Tl(0001) bonded to Ti-terminated Mn5Si3-structured Ti<sub>5</sub>Si<sub>3</sub>(0001) / r2SCAN+rVV10 / work of separation: 1.77 J/m² / work of adhesion (at most twice the metal's surface energy): 0.94 J/m² / contact angle: 0 degrees / spacing: 1.59 Å
cubic SrF<sub>2</sub>(111) on top of hexagonal WN(10-10) / r2SCAN+rVV10 (remark: this method missed its lab check) / static permittivity of the film along the normal: 6.41
I-42d CuInTe2(110) on F-43m InAs(110) / r2SCAN+rVV10 (remark: this method missed its lab check) / conduction offset (film less substrate): 0.72 eV
VRh<sub>3</sub> deposited on Ge(111) / r2SCAN meta-GGA / interface energy: 0.39 J/m²
Fm-3m ScAs(100) on Cmcm Zr3AlN(010) / r2SCAN+rVV10 / work of separation: 2.53 J/m² / shortest distance across: 2.63 Å / contact potential: 0.31 eV
crystalline NbTiN<sub>2</sub>/a-HfO<sub>2</sub> stack, with 4.5 O/nm² at the interface / r2SCAN with HSE06 band edges (remark: a learned potential made the glass; doubtful) / hole barrier: 3.279 eV
Ti in place of Ni at the interface of NiSi(001) on Si(001), 1.12×10¹⁴ per cm² / HSE06 hybrid DFT (remark: an idealized interface; the same calculation in r2SCAN failed its lab check) / electron barrier: 0.82 eV / hole barrier: 0.33 eV
rhombohedral AgScO<sub>2</sub>(01-12) on top of cubic ZnTe(110) / r2SCAN+rVV10 / work of separation: 0.46 J/m² / shortest distance across: 2.02 Å / interface dipole: -0.75 eV
Pmmn Cu3Sn(001) on Pca21 CoAsS(120) / r2SCAN+rVV10 (remark: this method failed a lab check: work of separation) / work of separation: 1.37 J/m²
Fd-3m Ge(110) on I-42d CuGaSe2(110) / r2SCAN+rVV10 / work of separation: 1.61 J/m² / shortest distance across: 2.30 Å / interface dipole: 0.04 eV
cubic Ni<sub>3</sub>Ge(111) on top of hexagonal BN(0001) / r2SCAN+rVV10 / shortest distance across: 3.18 Å / interface dipole: 1.04 eV
rhombohedral NaYS<sub>2</sub>(10-14) deposited on cubic LiBr(100) / r2SCAN+rVV10 with HSE06 band edges / valence offset (film less substrate): 0.82 eV / conduction offset (film less substrate): -2.13 eV
SiO<sub>2</sub>/Si(001) interface with P substituted for Si, modeled with a dimer, sheet concentration of 0.84×10¹⁴ atoms/cm² / r2SCAN meta-GGA (remark: includes band bending; an idealized interface; this method failed its lab check) / potential step from the dopant (rise of SiO2's bands against Si's): -0.28 eV
ZrSe<sub>2</sub> monolayer in contact with Pd(111) / r2SCAN+rVV10 with HSE06 band edges (remark: this method failed a lab check: a barrier's change between two contacts, against spectra) / electron barrier: 0.436 eV / hole barrier: 0.606 eV
monoclinic Nb<sub>2</sub>Se<sub>3</sub>(10-1) on top of tetragonal InGaAs<sub>2</sub>(100) [zincblende (110)] / r2SCAN+rVV10 (remark: this method failed a lab check: work of separation) / work of separation: 0.37 J/m²
AuAl2 on ZnO(0001) / r2SCAN with HSE06 band edges (remark: this method failed its lab check) / electron barrier: -1.01 eV / hole barrier: 3.51 eV
cubic Y<sub>2</sub>C<sub>3</sub>(110) on top of monoclinic SrBiO<sub>3</sub>(010) / r2SCAN+rVV10 (remark: this method failed a lab check: work of separation) / work of separation: 4.44 J/m²
R-3 ZnPdF6(01-12) on R-3 CaMgC2O6(10-11) / r2SCAN+rVV10 with HSE06 band edges / valence offset (film less substrate): -1.97 eV / conduction offset (film less substrate): -5.27 eV
Pnma Cr3C(010) on R-3m SrCN2(11-20) / r2SCAN+rVV10 / shortest distance across: 1.92 Å / interface dipole: 2.63 eV
WTe<sub>2</sub>/MoS<sub>2</sub> bilayer / r2SCAN+rVV10 with HSE06 band edges / electron barrier from the lower sheet into the upper: 0.517 eV
Pm-3m ScAl3(100) on I4/mmm Ba2ZnN2(001) / r2SCAN+rVV10 / shortest distance across: 2.07 Å / interface dipole: 2.88 eV
Cmcm ScGe(111) on Pnma YF3(010) / r2SCAN+rVV10 with HSE06 band edges (remark: this method failed a lab check: a barrier's change between two metals on one substrate) / electron barrier: 3.06 eV / hole barrier: 7.26 eV
orthorhombic CaZrO<sub>3</sub>(100) on top of MoS<sub>2</sub> monolayer / r2SCAN+rVV10 (remark: this method missed its lab check) / static permittivity of the film along the normal: 27.9
orthorhombic Ag<sub>3</sub>Sn(100) on top of cubic HfMo<sub>2</sub>(111) / r2SCAN+rVV10 / work of separation: 3.55 J/m² / shortest distance across: 2.87 Å / contact potential: -0.26 eV